Simulation summary

RPBE on rescaled r²SCAN geometries predicts that an additional O atom in a-TaB$_2$ (in one cell, at the most stable site, with nearby atoms B 1.43, Ta 2.07, Ta 2.12, Ta 2.31 Å away, without zero-point energy) (remark: not checked against measurements; a learned potential made the glass) has a solution energy per atom at the energetically most favourable site, relative to spin-triplet O$_2$(g) of -1.89 eV.
r²SCAN+rVV10 predicts that a bilayer of H-MoSTe (Te-Mo-S from the bottom) on MoSe2 with its upper layer shifted 5/12 of the cell's long diagonal from AbA AbA stacking (sites lettered from the bottom, anions in capitals, strained to a common lattice, AbA BcB is at 1/3) (remark: not checked against measurements) has an energy measured from that of the AbA BcB registry of 6.54 meV per unit cell, an interlayer distance between facing atomic planes of 3.551 Å and an out-of-plane potential difference (top minus bottom, in vacuum) of -1422.6 mV.
RPBE//rev-vdW-DF2 gives the reaction SiH3N(CH3)2* → SiH2N(CH3)2* + H* on Ni/Si-terminated NiSi(111) precovered with 6.9 Cl per nm² (1.16 nm² cell) (remark: the surface itself rearranges; the layer rearranges into a higher form than its reference, and a lower one may exist; the reactant is unbound in this method, so this means little) a forward barrier E$_a$,fwd, referenced to the adsorbed reactant of 1.32 eV.
r²SCAN + transition-state theory with a kT/h prefactor gives an O vacancy near the interface of SiO$_2$ on the polar faces of GaN (6.1 Å into the amorphous SiO2 from interface 1, the Ga face, (0001), of GaN against SiO2, total charge 0, reaction: Si-Si + HF → Si-F + H-Si) (remark: one path at one site in one model; may include a change elsewhere in the stack; not checked against measurements) a log10 of the ZPE-corrected forward rate constant in s⁻¹ at 125 °C of 1.1, a log10 of the ZPE-corrected forward rate constant in s⁻¹ at 400 °C of 6.2, a common logarithm of the zero-point-corrected back-reaction rate in s⁻¹ at 125 °C of -36.3 and a common logarithm of the zero-point-corrected back-reaction rate in s⁻¹ at 400 °C of -16.0.
r²SCAN predicts that monoclinic (P21/c) HfO2 with Mg on 3.12% of the cation sites and W on 3.12% of the cation sites (stress-free, one quasi-random Hf30MgWO64 cell) has a direction-averaged clamped-strain static permittivity of 18.2, a minimum principal value of the static relative permittivity tensor at fixed strain of 14.9, an intermediate principal clamped static permittivity ε^S of 18.9 and a largest principal static dielectric constant at fixed strain of 20.8.
HSE06 on r²SCAN geometries gives bulk GaP (F-43m) in which 3.12% of the gallium sites are occupied by tin (impurity density 7.7×10²⁰ cm⁻³) (periodic array of neutral dopants, at the undoped r2SCAN lattice, no spin-orbit coupling) (remark: not checked against measurements) an energy of the L-point electron valley measured from the conduction-band edge, without doping of 0.240 eV, a change in L-valley energy upon doping, measured from the conduction band edge of 0.015 eV, a CBM-referenced Gamma-valley energy of the dopant-free host of 0.508 eV and a Gamma-valley energy shift with respect to the CB edge due to doping of 0.014 eV.
HSE06 on r²SCAN geometries gives a Zn atom (bonded to 4 O; 2.33 Å from the defect) at interstitial H (charge -1; as a hydroxyl; nearest metals Zn at 2.2 Å, Zn at 2.3 Å, Zn at 2.3 Å, Zn at 2.4 Å and Zn at 2.5 Å) in amorphous ternary oxide containing gallium and zinc in a mole ratio of 1 to 5 (remark: such values missed their lab check; a learned potential made the glass; it may ionize in a larger cell; metals trap two of the electrons, and in HSE06 such forms are almost never as stable as charge +1) a ⁶⁷Zn C_Q of 37.7 MHz.
HSE06 on r²SCAN geometries gives an O atom (bonded to 1 In and 2 Ga; 3.74 Å from the defect) at an O vacancy (charge 0; the missing O was bonded to 1 In and 2 Ga; nearest metals Ga at 1.4 Å, In at 1.9 Å, Ga at 2.2 Å, In at 3.6 Å and Ga at 3.7 Å) in amorphous ternary oxide containing indium and gallium in a mole ratio of 1 to 1 (remark: such values missed their lab check; a learned potential made the glass) a ¹⁷O quadrupolar coupling constant C_Q of 5.52 MHz.
optB88-vdW//rev-vdW-DF2 predicts that the reaction Hf(NH2)CpCl* → HfCp(NH)Cl* + H* on Hf/N-terminated HfN(100) (remark: this method puts whole depositions too far uphill) has an energy of reaction with all species adsorbed separately of -0.49 eV.
DD-PBE0 on HSE06 geometries gives a Si$_\text{Hf}$-H$_\text{i}$ pair in zircon-type HfSiO$_4$ (charge 0, spin 1/2, about C1 symmetry, nucleus: O with 2 Si at 1.66 to 1.68 Å and 1 Hf at 2.31 Å, 1.68 Å from the atom with the most spin) (remark: this charge is never the stable one) a ¹⁷O hyperfine coupling (A$_{xx}$ + A$_{yy}$ + A$_{zz}$)/3 of -50.6 MHz, an anisotropic ¹⁷O hyperfine coupling constant b (A∥ = a + 2b) of -7.15 MHz, a C$_Q$(¹⁷O) of -5.04 MHz and an atomic spin population (Voronoi partitioning) of 0.041 electrons.
r²SCAN with a full core hole predicts that an O atom (neighbours Zn at 2.03 Å (which has 5 O), In at 2.11 Å (5 O), In at 2.19 Å (6 O), Zn at 2.21 Å (5 O)) in amorphous InGaZnO$_4$ generated with a cooling rate of 3 K/ps (defect-free, quenched sample 5, 1 eV broadening, energy scale calibrated to ZnO's measured peak) (remark: not checked against measurements; a learned potential made the glass) has an O K-edge σ$_{abs}$ at peak 1 of 4 of 0.99 Mb, an O K-edge absorption cross section at the 2nd of 4 peaks of 0.59 Mb, a photoabsorption cross-section σ at the 3rd of 4 O K-edge peaks of 0.92 Mb and an absolute height of the 4th of 4 oxygen K-edge XAS peaks of 0.33 Mb.
HSE06 on r²SCAN geometries gives a Zn atom (bonded to 4 O; 3.77 Å from the defect) at interstitial H (charge -1; as H on metal; nearest metals Zn at 1.7 Å, Zn at 1.7 Å, Zn at 2.1 Å, Zn at 2.6 Å and In at 3.1 Å) in amorphous In-Zn oxide (In:Zn = 1:5) (remark: such values missed their lab check; a learned potential made the glass; usually not the lowest form at this charge) a ⁶⁷Zn C_Q of 22.7 MHz.
r²SCAN+rVV10 predicts that La-doped ferroelectric orthorhombic HfO$_2$ (Pca2_1, 12.5% of cation sites) with charge-compensating vacancies on 3.12% of the O sites and the dopants successively filling adjacent cation planes perpendicular to the a axis (stress-free, Hf28La4O62 cell) (remark: not checked against measurements) has a unit-cell edge length a of 5.283 Å, a lattice parameter b of 5.108 Å and a c-axis lattice constant of 5.115 Å.
PBEsol on HSE06 geometries predicts that a Fe$_\text{Ga}$-S$_\text{N}$ pair in wurtzite GaN (charge +1, spin 5/2, about C3v symmetry, nucleus: Ga with 4 N at 1.94 to 1.98 Å, 4.77 Å from the atom with the most spin) (remark: the isotropic part lacks core polarization) has a Fermi contact term for ⁶⁹Ga of 5.95 MHz and a b(⁶⁹Ga) (axial hf term, A∥ = a + 2b) of 0.76 MHz.
RPBE//rev-vdW-DF2 gives the dissociation of adsorbed HCHO into adsorbed HCO and H on Ru(0001) with 1.3 preadsorbed ethylbenzene molecules per nm² (1.59 nm² cell, PhEt: ethylbenzene) (remark: the clean surface's cell may differ in width) a transition-state destabilization relative to the clean surface, both energies referenced to the gas (positive = less stable) of 0.02 eV.
r²SCAN+rVV10 predicts that a single Ag adatom on Al(100) has a shortest interatomic distance to Al at the equilibrium adsorption site (lowest in energy) of 2.58 Å, a z$_{ad}$ − z$_{top}$(clean) at the lowest-energy site of 1.45 Å and an adatom local spin magnetic moment, magnitude, by Hirshfeld analysis at the energetically most favorable site of 0.00 μB.
r²SCAN ΔSCF on r²SCAN+rVV10 geometries gives a Br atom (bonded to Hf of the surface) of reacted HBr (split into Br (on Hf) and H (on O)) on bare non-crystalline HfO$_2$ (coverage 0.84 per nm²) (remark: its lab check passed, but had no case like this; one small patch, and a learned potential made the glass; other products may be lower) a Br 3d5/2 binding energy (referenced to the vacuum level of the adsorbate-free surface, calibrated to one measured line) of 73.87 eV.
r²SCAN ΔSCF on r²SCAN+rVV10 geometries gives a Si atom (in Cl2Si; bonded to 2 Cl, and to 2 Pt of the surface) of reacted SiH2Cl2 (split into Cl2Si (on Pt) and 2 × H (on Pt)) on bare Pt(111) surface (coverage 0.94 per nm²) (remark: its lab check passed, but had no case like this; other products may be lower) a BE(Si 2p3/2) relative to the Fermi edge with single-line experimental calibration of 100.80 eV.
HISS predicts that the point defect N$_\text{O}$ in periclase (MgO) (net spin 1 μB at charge +2 and 2 μB at charge +1) (remark: one charge is never the lowest (negative U); a lower electronic state was found; from an extrapolated curve; such values missed their lab check) has an E(q = +2, R$_{eq}$ of q = +1) − E(q = +2, R$_{eq}$ of q = +2) of 2.47 eV.
GGA-PBEsol predicts that the band of the torsion of OH bonded to Si (one mode per cell) at the reacting site after the step O-H* + HfCp2Cl2 → O-Hf(C5H5)2Cl* + HCl on α-cristobalite SiO$_2$(101) with a single-silanol density of 4.9 nm⁻² (1.6 nm² cell) (remark: such values missed their lab check in r2SCAN+rVV10; the product may have lower forms; less sure, as it couples to atoms that were held) has a wave number (harmonic) of 526 cm^-1.
HSE06 on r²SCAN geometries predicts that an O atom (bonded to 1 In, 2 Ga and 1 Zn at 1.87 to 2.20 Å) in amorphous In-Ga-Zn oxide (In:Ga:Zn = 2:3:1) (defect-free, quenched sample 8) (remark: such values missed their lab check; a learned potential made the glass) has a ¹⁷O quadrupolar coupling constant C_Q of 3.23 MHz.
r²SCAN predicts that bulk InSb (F-43m) in which 6.25% of the antimony sites are occupied by tellurium (impurity density 9.0×10²⁰ cm⁻³) (periodic array of neutral dopants, at the undoped r2SCAN+rVV10 lattice, no spin-orbit coupling) (remark: not checked against measurements; the sampled k-points may miss some valleys) has an E$_F$ relative to the CB edge (undoped host, equal number of excess electrons, jellium countercharge) of 1.076 eV.
r²SCAN on HSE06 geometries predicts that S on C's site next to a vacancy of Si in 4H-SiC in P63mc (4H polytype, charge 0, spin 1, on the hexagonal site of C and the hexagonal site of Si, about Cs symmetry, nucleus: Si with 4 C at 1.83 to 1.91 Å, 1.83 Å from the atom with the most spin, mean of 2 alike, the lower in isotropic coupling's size of 2 such) (remark: the isotropic part lacks core polarization) has an isotropic hyperfine interaction with the ²⁹Si nucleus of 11.8 MHz and a b(²⁹Si) (A∥ = a + 2b) of -0.41 MHz.
ωB97M-V//r²SCAN+rVV10 gives the reaction Ga(C2H5)3(g) → Ga(C2H5)2* + C2H5* (dissociative adsorption; Ga(C2H5)2 goes to the P atom and C2H5 to the Ga atom) at the two atoms of one dimer (bare Ga and bare P) on clean mixed-dimer GaP(001)-(2×4) surface (2.36 nm² cell) (remark: r2SCAN+rVV10 missed its lab check on barriers) a barrier height referenced to the adsorbed state of 0.54 eV, a ΔE$_{TS}$ with reactants at infinite separation as reference of -0.59 eV, an activation energy of the reverse reaction of 1.01 eV and an overall energy barrier (largest rise from any state to a later one) of 0.54 eV.
PBEsol on r²SCAN geometries predicts that Rh interstitial in a-Ta$_2$O$_5$ (charge +2, Fermi level at mid-gap, mean over cells' lowest sites) (remark: not checked against measurements; a learned potential made the glass) has a solution energy relative to bulk Rh of 1.68 eV and a solution energy relative to a free Rh atom of -5.00 eV.
DD-PBE0 on r²SCAN geometries gives an isolated Ir atom dissolved interstitially in an amorphous Si-rich SiN:H dielectric (H atomic fraction 13%) (charge -1, Fermi level at mid-gap, mean over cells' lowest sites) (remark: not checked against measurements; the glass is a bond-switching model) a solution energy relative to a free Ir atom of -6.57 eV.
HSE06 on r²SCAN geometries gives GaAs:Hg (F-43m, [Hg] = 1.4×10²¹ cm⁻³, 6.25% of the Ga sublattice) (periodic array of neutral dopants, at the undoped r2SCAN lattice, no spin-orbit coupling) (remark: not checked against measurements) a shift of the valence band maximum on doping, referenced to the host atomic cores of 0.230 eV, a spectral weight retained by the valence band edge of 89 %, a Hg-projected weight of the valence-band edge of 5.7 %, an energy shift of the bottom of the conduction band on doping, with the cores of the host atoms lined up of 0.075 eV, a remaining spectral weight at the bottom of the conduction band of 97 % and a Hg character of the CBM of 1.6 %.
DD-PBE0 on HSE06 geometries gives the point defect Sc$_\text{Sn}$ in rutile SnO$_2$ (charge 0, spin 1/2, about Cs symmetry, nucleus: Sc with 6 O at 2.02 to 2.26 Å, part of the defect, 2.26 Å from the atom with the most spin) (remark: transition-metal guests' couplings missed their lab check) an isotropic component of the ⁴⁵Sc hyperfine interaction of -10.6 MHz and a ⁴⁵Sc dipolar hyperfine coupling constant T (A$_∥$ = a$_{iso}$ + 2T) of 0.29 MHz.
r²SCAN predicts that hydrogen interstitial (H_i) in amorphous In-Mg oxide with In:Mg = 5:1 (charge -1, as a hydroxyl whose O is bonded to In at 2.22 Å, In at 2.30 Å, In at 2.42 Å, with the next O 2.44 Å from H) (remark: a learned potential made the glass; this method's wavenumbers just missed their lab check) has a harmonic O-H stretching frequency of 3753 cm^-1, an O–H bond distance of 0.965 Å and a QTAIM charge of H of 0.55 e.
LAK on r²SCAN geometries gives a Zn atom (bonded to 4 O; to 5 O without the defect; 2.98 Å from the defect) at interstitial H (charge -1; as a hydroxyl; nearest metals Ga at 2.3 Å, Ga at 2.3 Å, Zn at 2.8 Å, Zn at 3.0 Å and In at 3.0 Å) in amorphous In-Ga-Zn oxide (In:Ga:Zn = 1:2:1) (remark: such values missed their lab check; a learned potential made the glass; metals trap two of the electrons, and in HSE06 such forms are almost never as stable as charge +1; includes a lasting rearrangement of the glass) a ⁶⁷Zn C_Q of 16.9 MHz.
HSE06 on r²SCAN geometries gives an O atom (bonded to 3 In at 2.01 to 2.10 Å) in amorphous In-Zn oxide (In:Zn = 1:1) (defect-free, quenched sample 7) (remark: such values missed their lab check; a learned potential made the glass) a ¹⁷O quadrupolar coupling constant C_Q of 6.09 MHz.
r²SCAN on PBEsol geometries predicts that antisite disorder in Al$_2$Ti in Cmmm (long-range order parameter 0.74, where 1 is ordered and 0 random, begun with parallel moments) (remark: this functional tends to overestimate metals' moments; relaxed without spin) has a Fermi-level DOS per atom of 0.54 states/(eV atom) and a per-atom energy increase over the pristine crystal of 0.114 eV/atom.